Calculations on a copper dopant on a lithium site in ZnFe2LiAs2 [P4mm, #99] (substitution level 1/4) with r²SCAN yield a density of states within about 0.4 eV of the Fermi energy of 0.548 states/eV per atom. Calculations on a carbon dopant on a nitrogen site (next to 3 Al and 1 Sc) in Al2GaScN4 [Pm, #6] (biaxial ε_∥ = +3% in (010) ∥ {11-20}_hex of the parent lattice, 1 of every 16) with vdW-DF-cx yield a total magnetic moment per cell of 1 μB and a maximum spin magnetic moment on a single atom of 0.486 μB.